Simulation summary

Mg2LaTe3F [P-6m2] (+2.4% biaxial strain in the (0001) plane) was studied in PBEsol, where its out-of-plane strain ε_⊥ for the (0001) orientation equals -1.589 %. Within PBE, the molybdenum iridium oxide Mo₃IrO₈ [No. 148] ((0001)-plane biaxial strain: -0.8%) is found to have an out-of-plane strain ε_⊥ for the (0001) orientation of 0.587 %. Within PBE, In5GaAlN7 [R3m] (-1.2% biaxial strain in the (0001) plane) is found to have an out-of-plane strain ε_⊥ for the (0001) orientation of 0.680 %. WMoSTe₃ [No. 156] ((0001)-plane biaxial strain: -1%) was studied in rev-vdW-DF2, where its out-of-plane strain ε_⊥ for the (0001) orientation equals 0.464 %. intermetallic NbMo₂ [No. 164] ((0001)-plane biaxial strain: +3.6%) was studied in r2SCAN, where its out-of-plane strain ε_⊥ for the (0001) orientation equals -3.603 %. hcp Ag ((0001)-plane biaxial strain: -1.2%) was studied in PBE, where its out-of-plane strain ε_⊥ for the (0001) orientation equals 1.019 %. SnGe₇Si₂ [No. 160] ((0001)-plane biaxial strain: +2.25%) was studied in PBE, where its out-of-plane strain ε_⊥ for the (0001) orientation equals -0.835 %. Within PBEsol, the hafnium zirconium titanium nitride HfZrTiN₃ [No. 156] ((0001)-plane biaxial strain: -3%) is found to have an out-of-plane strain ε_⊥ for the (0001) orientation of 2.591 %.